Calculated properties

Task: estimate the PET-OMAD-S (machine-learned potential) result for Ca3Sn2PbTe6 in C2/m (+1% biaxial strain in the (001) plane).
Answer: cell volume per atom 32.1 Å3/atom

Q: What does AM05 give for B₂PAs in P4̄m2 (pressure: 12 GPa)?
A: The cell volume per atom is 11.7 Å3/atom.

Task: estimate the r²SCAN result for Ga₇As₆Sb in I4̄m2.
Answer: cell volume per atom 23.6 Å3/atom

Q: What does AM05 give for In2TaAlB8 in P6/mmm?
A: The cell volume per atom is 10.9 Å3/atom.